Relaxed structures from a DFT study of the reaction O-H* + Ge2H6 → O-GeH3* + GeH4 (first ligand exchange; GeH3 = germyl) on hydroxylated α-Al2O3(0001), with 15.3 bridging OH per nm²

They can include metastable forms, forms that only their symmetry keeps from distorting, and reference structures, such as a clean host or a free molecule. Many lattices were held, and may come from another functional. Learned potentials proposed many of the starting structures, and made any amorphous part.

A slab (49 Al, 2 Ge, 27 H and 84 O atoms), relaxed in r2SCAN+rVV10 with the first 35 atoms held:
162
Lattice="12.5758 0 0 -6.2879 10.891 0 0 0 25" pbc="T T F"
Al 0.001 0 6
Al 8.085 1.556 6
Al 3.594 3.112 6
Al -0.897 4.668 6
Al 7.187 6.224 6
Al 2.696 7.78 6
Al -1.796 9.335 6
O 11.002 0.59 6.137
O 1.299 1.069 6.137
O 3.871 1.453 6.137
O 6.511 2.146 6.137
O 9.383 2.625 6.137
O -0.621 3.009 6.137
O 2.019 3.702 6.137
O 4.892 4.181 6.137
O 7.464 4.565 6.137
O -2.472 5.258 6.137
O 0.401 5.737 6.137
O 2.972 6.121 6.137
O 5.612 6.814 6.137
O -4.091 7.293 6.137
O -1.519 7.677 6.137
O 1.121 8.369 6.137
O 3.994 8.848 6.137
O 6.565 9.233 6.137
O -3.37 9.925 6.137
O -0.498 10.404 6.137
O 2.074 10.788 6.137
Al 5.39 1.038 7.002
Al 0.899 2.594 7.002
Al 8.984 4.149 7.002
Al 4.492 5.705 7.002
Al 0.001 7.261 7.002
Al -4.49 8.817 7.002
Al 3.594 10.373 7.002
Al 2.696 0.519 7.279
Al 10.78 2.075 7.279
Al 6.289 3.631 7.279
Al 1.797 5.187 7.278
Al -2.694 6.743 7.279
Al 5.39 8.299 7.279
Al 0.899 9.855 7.278
O 4.276 0.067 8.278
O 6.788 0.56 8.275
O 9.599 0.932 8.276
O -0.215 1.623 8.278
O 2.296 2.116 8.277
O 5.107 2.488 8.277
O 7.869 3.179 8.278
O 10.381 3.671 8.275
O 0.616 4.044 8.277
O 3.377 4.734 8.279
O 5.888 5.227 8.276
O 8.7 5.599 8.277
O -1.113 6.29 8.278
O 1.398 6.782 8.276
O 4.208 7.155 8.277
O 6.971 7.846 8.278
O -3.093 8.338 8.275
O -0.283 8.711 8.276
O 2.479 9.402 8.277
O 4.991 9.895 8.275
O -4.774 10.267 8.276
Al 0.002 -0.001 9.149
Al 8.086 1.555 9.149
Al 3.595 3.111 9.149
Al -0.897 4.667 9.148
Al 7.187 6.222 9.149
Al 2.696 7.779 9.147
Al -1.795 9.334 9.149
Al 5.388 1.039 9.606
Al 0.896 2.595 9.607
Al 8.98 4.151 9.607
Al 4.488 5.706 9.606
Al -0.003 7.262 9.605
Al -4.494 8.818 9.607
Al 3.591 10.375 9.607
O 8.359 0.122 10.457
O 11.187 0.478 10.462
O 1.112 0.964 10.46
O 3.868 1.679 10.457
O 6.696 2.034 10.462
O 9.196 2.52 10.46
O -0.623 3.234 10.459
O 2.204 3.592 10.467
O 4.703 4.078 10.464
O 7.46 4.79 10.458
O -2.288 5.147 10.462
O 0.212 5.631 10.46
O 2.969 6.344 10.46
O 5.797 6.701 10.463
O 8.297 7.187 10.461
O -1.522 7.902 10.458
O 1.305 8.259 10.46
O 3.805 8.744 10.459
O 6.562 9.457 10.458
O -3.186 9.814 10.462
O -0.685 10.299 10.46
Al 2.696 0.519 11.381
Al 10.781 2.074 11.382
Al 6.29 3.63 11.381
Al 1.795 5.187 11.384
Al -2.694 6.741 11.383
Al 5.39 8.297 11.38
Al 0.898 9.853 11.381
Al 12.554 0.02 11.717
Al 8.063 1.577 11.717
Al 3.572 3.132 11.716
Al -0.921 4.689 11.714
Al 7.163 6.244 11.717
Al 2.671 7.801 11.712
Al -1.82 9.356 11.716
O 6.938 0.443 12.603
H 4.822 0.602 12.645
O 9.605 1.098 12.558
O -0.424 1.542 12.622
O 2.448 1.999 12.602
H 0.33 2.159 12.647
O 5.116 2.654 12.554
O 7.662 3.099 12.622
O -2.046 3.554 12.601
H 8.417 3.714 12.644
O 0.62 4.214 12.564
O 3.174 4.654 12.636
O 6.04 5.109 12.605
H 3.928 5.273 12.636
O 8.705 5.766 12.561
O -1.323 6.21 12.622
O 1.541 6.668 12.591
H -0.569 6.826 12.643
O 4.213 7.325 12.555
O 6.76 7.765 12.623
O -2.945 8.222 12.601
H 7.515 8.38 12.649
O -0.278 8.88 12.562
O 2.27 9.32 12.622
O 5.142 9.777 12.604
H 3.024 9.936 12.643
O -4.768 10.436 12.562
O -2.22 10.877 12.621
H 7.333 0.156 13.431
H 2.846 1.714 13.429
H -1.654 3.274 13.433
H 6.441 4.817 13.429
H 1.915 6.408 13.438
H -2.554 7.939 13.432
H 5.539 9.487 13.43
H 9.779 1.344 13.467
H 5.286 2.9 13.464
H 0.778 4.482 13.47
H 8.877 6.015 13.469
H 4.375 7.588 13.462
H -0.112 9.145 13.467
H -4.6 10.701 13.467
H 4.024 2.755 15.177
H 5.068 6.133 15.227
H 2.69 6.811 15.209
H 1.656 3.436 15.391
Ge 3.725 5.942 15.926
Ge 3.056 3.635 15.964
H 3.054 3.127 17.407
H 3.838 6.476 17.355

A slab (49 Al, 2 Ge, 27 H and 84 O atoms), relaxed in r2SCAN+rVV10 with the first 35 atoms held:
162
Lattice="12.5758 0 0 -6.2879 10.891 0 0 0 25" pbc="T T F"
Al 0.001 0 6
Al 8.085 1.556 6
Al 3.594 3.112 6
Al -0.897 4.668 6
Al 7.187 6.224 6
Al 2.696 7.78 6
Al -1.796 9.335 6
O 11.002 0.59 6.137
O 1.299 1.069 6.137
O 3.871 1.453 6.137
O 6.511 2.146 6.137
O 9.383 2.625 6.137
O -0.621 3.009 6.137
O 2.019 3.702 6.137
O 4.892 4.181 6.137
O 7.464 4.565 6.137
O -2.472 5.258 6.137
O 0.401 5.737 6.137
O 2.972 6.121 6.137
O 5.612 6.814 6.137
O -4.091 7.293 6.137
O -1.519 7.677 6.137
O 1.121 8.369 6.137
O 3.994 8.848 6.137
O 6.565 9.233 6.137
O -3.37 9.925 6.137
O -0.498 10.404 6.137
O 2.074 10.788 6.137
Al 5.39 1.038 7.002
Al 0.899 2.594 7.002
Al 8.984 4.149 7.002
Al 4.492 5.705 7.002
Al 0.001 7.261 7.002
Al -4.49 8.817 7.002
Al 3.594 10.373 7.002
Al 2.695 0.517 7.281
Al 10.78 2.073 7.28
Al 6.293 3.63 7.278
Al 1.796 5.189 7.277
Al -2.695 6.744 7.277
Al 5.39 8.3 7.281
Al 0.899 9.855 7.277
O 4.275 0.071 8.28
O 6.788 0.559 8.273
O 9.603 0.931 8.276
O -0.211 1.625 8.283
O 2.296 2.124 8.289
O 5.111 2.492 8.28
O 7.872 3.176 8.278
O 10.382 3.668 8.274
O 0.622 4.042 8.286
O 3.377 4.728 8.285
O 5.887 5.223 8.283
O 8.698 5.598 8.274
O -1.119 6.291 8.267
O 1.4 6.778 8.269
O 4.206 7.148 8.279
O 6.968 7.845 8.28
O -3.098 8.34 8.274
O -0.288 8.712 8.271
O 2.484 9.403 8.269
O 4.994 9.894 8.276
O -4.775 10.271 8.279
Al 3.603 3.11 9.14
Al -0.906 4.67 9.14
Al 2.691 7.784 9.142
Al 0.001 0 9.155
Al 8.093 1.549 9.154
Al 7.191 6.223 9.153
Al -1.801 9.336 9.154
Al 5.4 1.03 9.606
Al 0.897 2.598 9.618
Al 8.979 4.141 9.606
Al 4.494 5.709 9.603
Al -0.012 7.277 9.595
Al -4.495 8.818 9.611
Al 3.596 10.367 9.612
O 3.864 1.679 10.448
O 0.18 5.632 10.422
O -1.53 7.899 10.449
O 1.316 8.259 10.421
O 3.818 8.723 10.449
O 8.361 0.118 10.451
O 11.194 0.477 10.463
O 1.121 0.973 10.473
O 6.706 2.031 10.453
O 9.202 2.513 10.464
O -0.619 3.234 10.468
O 2.212 3.613 10.53
O 4.7 4.081 10.491
O 7.464 4.788 10.457
O -2.297 5.14 10.456
O 2.972 6.31 10.47
O 5.795 6.695 10.472
O 8.296 7.184 10.459
O 6.566 9.46 10.465
O -3.186 9.812 10.463
O -0.685 10.293 10.458
Al 1.711 5.226 11.336
Al 2.699 0.508 11.383
Al 10.781 2.066 11.396
Al 6.322 3.626 11.379
Al -2.697 6.741 11.383
Al 5.396 8.295 11.404
Al 0.904 9.838 11.385
Al 12.556 0.017 11.729
Al 8.068 1.553 11.728
Al 3.616 3.089 11.695
Al -0.941 4.679 11.706
Al 7.17 6.247 11.724
Al 2.682 7.787 11.704
Al -1.805 9.344 11.73
O 5.158 2.637 12.519
O 1.573 6.634 12.514
O -0.262 8.868 12.541
O 6.934 0.432 12.6
H 4.864 0.561 12.623
O 9.613 1.09 12.555
O -0.423 1.539 12.629
O 7.674 3.088 12.618
O -2.049 3.552 12.603
O 0.624 4.264 12.588
O 6.056 5.103 12.614
H 4.028 5.377 12.601
O 8.709 5.766 12.56
O -1.325 6.206 12.599
H -0.595 6.85 12.621
O 4.219 7.303 12.57
O 6.77 7.766 12.619
O -2.942 8.221 12.601
H 7.526 8.378 12.649
O 2.275 9.308 12.572
O 5.134 9.775 12.594
H 3.024 9.923 12.648
O -4.757 10.458 12.565
O -2.214 10.882 12.608
O 2.498 2.033 12.655
H 0.326 2.155 12.685
H 8.442 3.687 12.653
O 3.347 4.668 12.778
H 2.932 1.644 13.423
H 5.427 2.666 13.436
H 0.638 4.734 13.429
H 6.464 4.806 13.433
H 7.24 0.113 13.457
H 9.785 1.251 13.483
H -1.688 3.281 13.452
H 8.884 6.011 13.469
H 1.454 6.769 13.509
H 4.249 7.605 13.485
H -2.576 7.96 13.452
H -0.01 8.935 13.474
H 5.429 9.518 13.472
H -4.596 10.652 13.488
Ge 3.285 4.553 14.638
H 4.167 3.34 14.952
H 1.849 4.288 15.019
H 3.898 5.85 15.115
H 0.849 9.228 15.282
Ge 1.573 7.816 15.421
H 3.055 8.389 15.375
H 1.454 7.677 16.976

A slab (49 Al, 2 Ge, 27 H and 84 O atoms), relaxed in r2SCAN+rVV10 with the first 35 atoms held:
162
Lattice="12.5758 0 0 -6.2879 10.891 0 0 0 25" pbc="T T F"
Al 0.001 0 6
Al 8.085 1.556 6
Al 3.594 3.112 6
Al -0.897 4.668 6
Al 7.187 6.224 6
Al 2.696 7.78 6
Al -1.796 9.335 6
O 11.002 0.59 6.137
O 1.299 1.069 6.137
O 3.871 1.453 6.137
O 6.511 2.146 6.137
O 9.383 2.625 6.137
O -0.621 3.009 6.137
O 2.019 3.702 6.137
O 4.892 4.181 6.137
O 7.464 4.565 6.137
O -2.472 5.258 6.137
O 0.401 5.737 6.137
O 2.972 6.121 6.137
O 5.612 6.814 6.137
O -4.091 7.293 6.137
O -1.519 7.677 6.137
O 1.121 8.369 6.137
O 3.994 8.848 6.137
O 6.565 9.233 6.137
O -3.37 9.925 6.137
O -0.498 10.404 6.137
O 2.074 10.788 6.137
Al 5.39 1.038 7.002
Al 0.899 2.594 7.002
Al 8.984 4.149 7.002
Al 4.492 5.705 7.002
Al 0.001 7.261 7.002
Al -4.49 8.817 7.002
Al 3.594 10.373 7.002
Al 2.694 0.517 7.282
Al 10.78 2.072 7.281
Al 6.293 3.631 7.278
Al 1.796 5.188 7.277
Al -2.696 6.744 7.277
Al 5.391 8.3 7.282
Al 0.899 9.855 7.276
O 4.275 0.071 8.28
O 6.787 0.559 8.273
O 9.602 0.931 8.274
O -0.21 1.625 8.283
O 2.297 2.124 8.29
O 5.11 2.492 8.28
O 7.872 3.176 8.278
O 10.383 3.668 8.274
O 0.623 4.044 8.288
O 3.377 4.729 8.285
O 5.887 5.222 8.28
O 8.699 5.597 8.273
O -1.117 6.291 8.271
O 1.399 6.779 8.269
O 4.204 7.146 8.277
O 6.968 7.845 8.279
O -3.096 8.341 8.274
O -0.289 8.713 8.271
O 2.48 9.403 8.267
O 4.993 9.894 8.275
O -4.775 10.271 8.281
Al 3.603 3.111 9.141
Al -0.904 4.668 9.142
Al 2.69 7.786 9.136
Al 0 0 9.162
Al 8.094 1.549 9.152
Al 7.19 6.222 9.152
Al -1.803 9.337 9.152
Al 5.399 1.033 9.605
Al 0.898 2.595 9.619
Al 8.981 4.142 9.606
Al 4.493 5.709 9.603
Al -0.013 7.276 9.593
Al -4.5 8.819 9.614
Al 3.599 10.367 9.611
O 8.36 0.119 10.445
O 0.187 5.638 10.435
O 1.31 8.254 10.424
O 3.813 8.718 10.434
O 11.195 0.48 10.458
O 1.119 0.972 10.477
O 3.865 1.68 10.452
O 6.705 2.031 10.456
O 9.203 2.513 10.463
O -0.617 3.237 10.468
O 2.215 3.612 10.527
O 4.702 4.081 10.491
O 7.467 4.787 10.456
O -2.292 5.142 10.456
O 2.961 6.307 10.472
O 5.798 6.691 10.465
O 8.301 7.183 10.454
O -1.527 7.902 10.454
O 6.56 9.458 10.467
O -3.185 9.815 10.463
O -0.685 10.296 10.46
Al 1.72 5.221 11.342
Al 2.694 0.513 11.388
Al 10.784 2.064 11.395
Al 6.325 3.628 11.383
Al -2.697 6.742 11.384
Al 5.393 8.283 11.418
Al 0.905 9.842 11.373
Al 12.546 0.001 11.744
Al 8.071 1.557 11.725
Al 3.62 3.095 11.696
Al -0.941 4.679 11.708
Al 7.173 6.246 11.72
Al 2.694 7.794 11.691
Al -1.812 9.35 11.724
O 5.156 2.641 12.529
O 1.563 6.661 12.545
O 6.942 0.431 12.605
H 4.856 0.574 12.625
O 9.614 1.091 12.552
O -0.426 1.534 12.63
O 7.675 3.086 12.62
O -2.045 3.552 12.603
O 0.632 4.256 12.575
O 6.064 5.099 12.611
H 3.993 5.446 12.567
O 8.715 5.765 12.559
O -1.317 6.209 12.605
H -0.586 6.852 12.602
O 4.216 7.286 12.552
O 6.772 7.757 12.61
O -2.942 8.223 12.6
O -0.267 8.866 12.552
O 2.269 9.312 12.554
O 5.111 9.765 12.571
H 3.021 9.925 12.631
O -4.756 10.458 12.561
O -2.213 10.884 12.613
O 2.495 2.043 12.652
H 0.333 2.139 12.68
H 8.441 3.686 12.656
H 7.512 8.384 12.656
O 3.345 4.7 12.754
H 7.307 0.132 13.446
H 2.91 1.658 13.431
H 5.429 2.688 13.444
H 0.661 4.664 13.444
H 6.47 4.821 13.437
H -2.578 7.957 13.449
H 9.792 1.215 13.485
H -1.694 3.269 13.452
H 8.873 6.021 13.469
H 1.597 6.791 13.512
H 4.23 7.61 13.491
H -0.044 9.044 13.469
H 5.163 9.526 13.506
H -4.606 10.595 13.497
Ge 3.32 4.631 14.62
H 4.067 3.342 14.957
H 1.857 4.506 15.001
H 4.011 5.919 15.038
H 1.857 7.477 14.994
Ge 3.105 8.409 15.439
H 2.235 9.732 15.527
H 2.997 7.988 16.953

A slab (49 Al, 2 Ge, 27 H and 84 O atoms), relaxed in r2SCAN+rVV10 with the first 35 atoms held:
162
Lattice="12.5758 0 0 -6.2879 10.891 0 0 0 25" pbc="T T F"
Al 0.001 0 6
Al 8.085 1.556 6
Al 3.594 3.112 6
Al -0.897 4.668 6
Al 7.187 6.224 6
Al 2.696 7.78 6
Al -1.796 9.335 6
O 11.002 0.59 6.137
O 1.299 1.069 6.137
O 3.871 1.453 6.137
O 6.511 2.146 6.137
O 9.383 2.625 6.137
O -0.621 3.009 6.137
O 2.019 3.702 6.137
O 4.892 4.181 6.137
O 7.464 4.565 6.137
O -2.472 5.258 6.137
O 0.401 5.737 6.137
O 2.972 6.121 6.137
O 5.612 6.814 6.137
O -4.091 7.293 6.137
O -1.519 7.677 6.137
O 1.121 8.369 6.137
O 3.994 8.848 6.137
O 6.565 9.233 6.137
O -3.37 9.925 6.137
O -0.498 10.404 6.137
O 2.074 10.788 6.137
Al 5.39 1.038 7.002
Al 0.899 2.594 7.002
Al 8.984 4.149 7.002
Al 4.492 5.705 7.002
Al 0.001 7.261 7.002
Al -4.49 8.817 7.002
Al 3.594 10.373 7.002
Al 2.695 0.519 7.28
Al 10.78 2.074 7.279
Al 6.289 3.631 7.278
Al 1.798 5.187 7.28
Al -2.694 6.743 7.277
Al 5.389 8.299 7.28
Al 0.899 9.854 7.278
O 4.277 0.068 8.277
O 6.788 0.56 8.275
O 9.599 0.932 8.276
O -0.214 1.623 8.279
O 2.296 2.118 8.281
O 5.108 2.489 8.277
O 7.87 3.178 8.277
O 10.382 3.671 8.275
O 0.619 4.043 8.28
O 3.376 4.731 8.282
O 5.886 5.224 8.277
O 8.699 5.599 8.272
O -1.112 6.29 8.276
O 1.398 6.781 8.275
O 4.205 7.151 8.28
O 6.97 7.846 8.277
O -3.093 8.339 8.272
O -0.282 8.711 8.273
O 2.48 9.403 8.274
O 4.992 9.895 8.275
O -4.774 10.268 8.276
Al 8.088 1.555 9.149
Al 3.597 3.109 9.148
Al -0.895 4.667 9.145
Al 7.185 6.222 9.143
Al 2.693 7.781 9.15
Al -1.794 9.334 9.144
Al 0 -0.001 9.154
Al 5.393 1.038 9.606
Al 0.897 2.594 9.612
Al 8.98 4.149 9.602
Al 4.484 5.706 9.612
Al 0.004 7.26 9.605
Al -4.496 8.82 9.604
Al 3.592 10.372 9.607
O 8.307 7.187 10.448
O 3.807 8.738 10.45
O 8.359 0.123 10.456
O 11.187 0.477 10.463
O 1.111 0.964 10.464
O 3.867 1.676 10.454
O 6.699 2.038 10.459
O 9.196 2.519 10.46
O -0.624 3.232 10.461
O 2.202 3.593 10.493
O 4.698 4.072 10.472
O 7.464 4.793 10.453
O -2.289 5.147 10.455
O 0.21 5.625 10.46
O 2.959 6.323 10.47
O 5.798 6.701 10.462
O -1.515 7.901 10.456
O 1.312 8.257 10.452
O 6.563 9.46 10.457
O -3.182 9.811 10.457
O -0.68 10.299 10.46
Al 2.694 0.511 11.375
Al 10.779 2.068 11.383
Al 6.295 3.645 11.379
Al 1.781 5.182 11.408
Al -2.69 6.744 11.375
Al 5.391 8.302 11.399
Al 0.91 9.844 11.376
Al 12.551 0.012 11.73
Al 8.061 1.578 11.715
Al 3.583 3.116 11.713
Al -0.938 4.684 11.704
Al 7.187 6.261 11.703
Al 2.708 7.784 11.713
Al -1.812 9.352 11.708
O 5.132 2.667 12.546
O 6.941 0.442 12.609
H 4.843 0.581 12.617
O 9.6 1.101 12.559
O -0.428 1.54 12.625
O 2.462 1.982 12.611
O 7.654 3.104 12.622
O 10.516 3.553 12.595
O 0.584 4.23 12.601
O 6.042 5.145 12.586
O 8.717 5.767 12.554
O -1.32 6.212 12.615
H 4.491 6.438 12.62
O 1.532 6.682 12.564
H -0.573 6.837 12.61
O 4.235 7.373 12.596
O 6.79 7.777 12.6
O -2.937 8.223 12.595
H 7.536 8.402 12.622
O -0.273 8.883 12.566
O 2.284 9.312 12.603
O 5.12 9.778 12.587
H 3.049 9.916 12.629
O -4.762 10.432 12.554
O -2.212 10.873 12.617
H 0.325 2.155 12.663
H 8.413 3.713 12.656
O 3.175 4.624 12.654
H 7.35 0.16 13.434
H 2.865 1.65 13.418
H -1.672 3.267 13.426
H 6.405 4.875 13.434
H -2.547 7.94 13.427
H 5.384 9.408 13.434
H 9.778 1.323 13.473
H 5.438 2.665 13.452
H 0.624 4.599 13.486
H 8.875 6.036 13.459
H 1.669 6.607 13.51
H -0.133 9.18 13.467
H -4.599 10.647 13.473
Ge 3.303 4.67 14.41
H 4.472 5.546 14.841
H 3.462 3.249 14.961
H 2 5.264 14.981
H 1.08 8.176 15.143
H 3.548 8.588 15.123
H 1.935 10.509 15.299
Ge 2.213 9.053 15.669
H 2.204 8.968 17.198

A slab (49 Al, 2 Ge, 27 H and 84 O atoms), relaxed in r2SCAN+rVV10 with the first 35 atoms held:
162
Lattice="12.5758 0 0 -6.2879 10.891 0 0 0 25" pbc="T T F"
Al 0.001 0 6
Al 8.085 1.556 6
Al 3.594 3.112 6
Al -0.897 4.668 6
Al 7.187 6.224 6
Al 2.696 7.78 6
Al -1.796 9.335 6
O 11.002 0.59 6.137
O 1.299 1.069 6.137
O 3.871 1.453 6.137
O 6.511 2.146 6.137
O 9.383 2.625 6.137
O -0.621 3.009 6.137
O 2.019 3.702 6.137
O 4.892 4.181 6.137
O 7.464 4.565 6.137
O -2.472 5.258 6.137
O 0.401 5.737 6.137
O 2.972 6.121 6.137
O 5.612 6.814 6.137
O -4.091 7.293 6.137
O -1.519 7.677 6.137
O 1.121 8.369 6.137
O 3.994 8.848 6.137
O 6.565 9.233 6.137
O -3.37 9.925 6.137
O -0.498 10.404 6.137
O 2.074 10.789 6.137
Al 5.391 1.038 7.002
Al 0.899 2.594 7.002
Al 8.984 4.149 7.002
Al 4.492 5.705 7.002
Al 0.001 7.261 7.002
Al -4.491 8.817 7.002
Al 3.594 10.373 7.002
Al 2.696 0.519 7.279
Al 10.78 2.075 7.279
Al 6.289 3.631 7.278
Al 1.798 5.187 7.279
Al -2.694 6.742 7.278
Al 5.39 8.298 7.279
Al 0.899 9.854 7.278
O 4.276 0.067 8.278
O 6.788 0.559 8.276
O 9.599 0.932 8.277
O -0.215 1.623 8.278
O 2.296 2.116 8.277
O 5.108 2.488 8.276
O 7.869 3.178 8.278
O 10.381 3.671 8.276
O 0.617 4.044 8.277
O 3.377 4.734 8.279
O 5.889 5.226 8.276
O 8.7 5.6 8.276
O -1.114 6.29 8.278
O 1.398 6.782 8.276
O 4.208 7.155 8.277
O 6.97 7.846 8.279
O -3.094 8.338 8.276
O -0.283 8.711 8.277
O 2.479 9.402 8.278
O 4.991 9.894 8.276
O -4.774 10.267 8.277
Al 0.002 -0.001 9.149
Al 8.086 1.555 9.149
Al 3.595 3.11 9.149
Al -0.896 4.667 9.148
Al 7.187 6.222 9.149
Al 2.696 7.779 9.149
Al -1.795 9.334 9.149
Al 5.389 1.038 9.606
Al 0.896 2.595 9.607
Al 8.98 4.15 9.606
Al 4.488 5.706 9.607
Al -0.002 7.262 9.606
Al -4.494 8.817 9.606
Al 3.591 10.374 9.606
O 8.36 0.122 10.459
O 11.187 0.478 10.464
O 1.112 0.964 10.461
O 3.869 1.678 10.456
O 6.696 2.033 10.462
O 9.196 2.52 10.461
O -0.623 3.233 10.458
O 2.204 3.59 10.469
O 4.703 4.076 10.463
O 7.461 4.789 10.457
O -2.288 5.146 10.462
O 0.213 5.632 10.46
O 2.97 6.343 10.462
O 5.797 6.701 10.462
O 8.297 7.187 10.462
O -1.521 7.901 10.459
O 1.306 8.257 10.463
O 3.806 8.743 10.461
O 6.564 9.457 10.459
O -3.186 9.812 10.462
O -0.685 10.299 10.461
Al 2.697 0.517 11.378
Al 10.781 2.073 11.382
Al 6.29 3.628 11.381
Al 1.794 5.185 11.386
Al -2.694 6.741 11.382
Al 5.392 8.297 11.38
Al 0.9 9.853 11.382
Al 12.555 0.021 11.716
Al 8.063 1.576 11.717
Al 3.574 3.131 11.716
Al -0.922 4.687 11.712
Al 7.164 6.242 11.716
Al 2.673 7.8 11.716
Al -1.818 9.355 11.716
O 6.94 0.441 12.604
H 4.825 0.601 12.638
O 9.605 1.099 12.562
O -0.423 1.542 12.623
O 2.454 1.994 12.603
H 0.329 2.16 12.648
O 5.116 2.652 12.556
O 7.661 3.097 12.622
O -2.044 3.553 12.604
H 8.415 3.713 12.644
O 0.618 4.215 12.563
O 3.175 4.651 12.637
O 6.039 5.108 12.598
H 3.927 5.272 12.639
O 8.706 5.766 12.56
O -1.322 6.209 12.621
O 1.548 6.666 12.602
H -0.568 6.826 12.641
O 4.215 7.324 12.56
O 6.762 7.764 12.622
O -2.942 8.221 12.603
H 7.518 8.378 12.644
O -0.277 8.88 12.562
O 2.272 9.32 12.622
O 5.144 9.777 12.605
H 3.026 9.937 12.643
O -4.767 10.436 12.561
O -2.218 10.877 12.621
H 7.343 0.152 13.428
H 2.869 1.693 13.417
H -1.641 3.268 13.429
H 6.429 4.817 13.428
H 1.93 6.39 13.44
H -2.543 7.933 13.429
H 5.548 9.488 13.428
H 9.773 1.362 13.467
H 5.291 2.902 13.465
H 0.749 4.515 13.464
H 8.874 6.021 13.468
H 4.379 7.598 13.464
H -0.113 9.148 13.467
H -4.602 10.704 13.466
H 1.928 2.854 15.172
H 4.661 6.149 15.171
H 5.355 3.776 15.283
H 1.283 5.239 15.287
Ge 2.159 4.157 15.926
Ge 4.46 4.84 15.922
H 1.669 3.988 17.365
H 4.948 5.025 17.359

A slab (49 Al, 2 Ge, 27 H and 84 O atoms), relaxed in r2SCAN+rVV10 with the first 35 atoms held:
162
Lattice="12.5758 0 0 -6.2879 10.891 0 0 0 25" pbc="T T F"
Al 0.001 0 6
Al 8.085 1.556 6
Al 3.594 3.112 6
Al -0.897 4.668 6
Al 7.187 6.224 6
Al 2.696 7.78 6
Al -1.796 9.335 6
O 11.002 0.59 6.137
O 1.299 1.069 6.137
O 3.871 1.453 6.137
O 6.511 2.146 6.137
O 9.383 2.625 6.137
O -0.621 3.009 6.137
O 2.019 3.702 6.137
O 4.892 4.181 6.137
O 7.464 4.565 6.137
O -2.472 5.258 6.137
O 0.401 5.737 6.137
O 2.972 6.121 6.137
O 5.612 6.814 6.137
O -4.091 7.293 6.137
O -1.519 7.677 6.137
O 1.121 8.369 6.137
O 3.994 8.848 6.137
O 6.565 9.233 6.137
O -3.37 9.925 6.137
O -0.498 10.404 6.137
O 2.074 10.789 6.137
Al 5.391 1.038 7.002
Al 0.899 2.594 7.002
Al 8.984 4.149 7.002
Al 4.492 5.705 7.002
Al 0.001 7.261 7.002
Al -4.491 8.817 7.002
Al 3.594 10.373 7.002
Al 2.696 0.519 7.278
Al 10.78 2.075 7.279
Al 6.289 3.631 7.278
Al 1.798 5.187 7.278
Al -2.694 6.742 7.278
Al 5.39 8.298 7.279
Al 0.899 9.855 7.278
O 4.276 0.067 8.277
O 6.788 0.56 8.276
O 9.599 0.932 8.277
O -0.215 1.622 8.278
O 2.296 2.115 8.276
O 5.107 2.488 8.277
O 7.869 3.179 8.278
O 10.38 3.672 8.276
O 0.616 4.044 8.277
O 3.378 4.734 8.278
O 5.889 5.227 8.276
O 8.7 5.6 8.278
O -1.113 6.29 8.278
O 1.398 6.782 8.277
O 4.209 7.155 8.277
O 6.971 7.846 8.279
O -3.093 8.338 8.276
O -0.283 8.711 8.277
O 2.479 9.402 8.278
O 4.991 9.894 8.276
O -4.774 10.267 8.276
Al 8.087 1.556 9.149
Al 3.595 3.11 9.149
Al -0.896 4.666 9.149
Al 7.188 6.222 9.15
Al 2.697 7.778 9.15
Al -1.796 9.334 9.147
Al -6.286 10.89 9.148
Al 5.389 1.039 9.606
Al 0.897 2.595 9.606
Al 8.981 4.152 9.607
Al 4.489 5.705 9.607
Al -0.002 7.262 9.606
Al -4.493 8.817 9.606
Al 3.591 10.373 9.606
O 8.361 0.122 10.458
O 11.187 0.477 10.462
O 1.112 0.964 10.461
O 3.87 1.677 10.459
O 6.696 2.034 10.464
O 9.196 2.52 10.46
O -0.624 3.234 10.456
O 2.207 3.589 10.46
O 4.706 4.075 10.462
O 7.462 4.789 10.46
O -2.286 5.147 10.467
O 0.212 5.632 10.463
O 2.97 6.345 10.46
O 5.797 6.701 10.463
O 8.297 7.186 10.461
O -1.521 7.899 10.46
O 1.306 8.257 10.462
O 3.806 8.743 10.462
O 6.564 9.457 10.459
O -3.185 9.815 10.459
O -0.684 10.299 10.459
Al 2.697 0.517 11.38
Al 10.781 2.073 11.379
Al 6.29 3.629 11.383
Al 1.799 5.185 11.38
Al -2.695 6.741 11.386
Al 5.391 8.296 11.381
Al 0.901 9.853 11.379
Al 12.554 0.02 11.715
Al 8.063 1.576 11.716
Al 3.573 3.132 11.715
Al -0.918 4.687 11.718
Al 7.164 6.243 11.717
Al 2.672 7.799 11.719
Al -1.816 9.356 11.711
O 0.627 4.203 12.547
O 6.94 0.442 12.604
H 4.826 0.597 12.644
O 9.605 1.1 12.561
O -0.424 1.542 12.621
O 2.452 1.996 12.605
H 0.33 2.158 12.637
O 5.114 2.656 12.563
O 7.662 3.097 12.623
O -2.044 3.554 12.6
H 8.417 3.713 12.643
O 3.168 4.652 12.623
O 6.042 5.109 12.606
H 3.921 5.27 12.647
O 8.707 5.769 12.565
O -1.317 6.207 12.638
O 1.546 6.665 12.603
H -0.563 6.826 12.643
O 4.215 7.322 12.562
O 6.763 7.765 12.623
O -2.95 8.226 12.587
H 7.518 8.38 12.639
O -0.274 8.879 12.554
O 2.272 9.321 12.622
O 5.143 9.777 12.604
H 3.027 9.936 12.641
O -4.767 10.436 12.561
O -2.218 10.874 12.623
H 7.345 0.151 13.426
H 2.864 1.701 13.423
H -1.645 3.266 13.426
H 6.444 4.821 13.43
H 1.932 6.374 13.434
H -2.594 7.967 13.441
H 5.547 9.488 13.428
H 9.775 1.364 13.466
H 5.28 2.923 13.467
H 0.827 4.417 13.459
H 8.871 6.034 13.472
H 4.387 7.586 13.466
H -0.113 9.143 13.46
H -4.6 10.698 13.467
H -0.923 8.158 15.19
H 0.972 5.226 15.347
H -1.122 3.9 15.372
H -3.021 6.864 15.37
Ge -0.375 5.044 16.049
Ge -1.641 7.08 15.994
H -1.862 7.61 17.411
H -0.089 4.633 17.492
